Simulation summary

Calculations on orthorhombic RhMg<sub>2</sub> (#62) with r²SCAN yield a position of the reflectivity dip of 390 nm and a reflectance at the local minimum of the reflection spectrum of 44 %.
With HSE, we obtain for CoMn2Ti2S8 (C2/m) a calculated bandgap energy of 0.00 eV.
With r2SCAN+rVV10, we obtain for triclinic AuLa<sub>7</sub>Br<sub>12</sub> (#2) a number of 5d electrons per lanthanum atom in filled states of 1.9, an occupied La 5d band centre relative to the VBM of -3.11 eV, a number of 4f electrons per lanthanum atom in filled states of 0.2, an occupied La 4f band centre relative to the VBM of -3.07 eV, a number of 5d electrons per gold atom in filled states of 9.3 and an occupied Au 5d band centre relative to the VBM of -5.20 eV.
With r²SCAN, we obtain for tetragonal AlGaHgS<sub>4</sub> (#82) an E(VB) − E(VB−1) of 0.00 eV.